Computed values

titanium (Ti) (P6₃/mmc, #194), Liᵢ diffusion
functional: DFT-r2SCAN
magnetic moment of Li (at the transition state): 0.02 μB
relaxation volume (at the transition state): 15.0 Å³
shortest Li-Ti distance (at the transition state): 2.38 Å